Simulation summary

According to BEEF-vdW on rev-vdW-DF2 geometries, an ordered monolayer of the carboxylic acid C5H10O2 (R-COOH → RCOO* + ½ H2, R = butyl) on clean tetragonal W2N(001) with the β-Mo2N structure (remark: not checked against measurements; the uncoated surface has a lower, rebuilt form; a small difference, which magnifies errors) has a reaction energy per added molecule (on going from 3.64 to 5.46 per nm², negative if favourable) of -2.6 eV.
At the DFT-r2SCAN level, an O atom (bonded to 3 Ga; 3.68 Å from the defect) at interstitial H (charge -1; as a hydroxyl; nearest metals Ga at 2.4 Å, Zn at 2.4 Å, Zn at 2.5 Å, Ga at 3.0 Å and Ga at 3.4 Å) in amorphous Ga-Zn oxide (Ga:Zn = 2:1) (remark: not checked against measurements; a learned potential made the glass; metals trap two of the electrons; includes a lasting rearrangement of the glass; without the cell's charged background, about 0.2 eV higher per unit of positive charge; with the core hole its sign may differ) shows an initial-state O 1s binding-energy shift (relative to its element's mean in the defect-free film) of -0.58 eV and an initial-state O 1s binding-energy shift (relative to the same atom without the defect) of 0.11 eV.